DFT results

monoclinic intermetallic Y<sub>2</sub>Zn<sub>2</sub>Cu in C2/m, keeping the La<sub>2</sub>Zn<sub>2</sub>Cu lattice by DFT-HSE06 -> calculated band gap 0.00 eV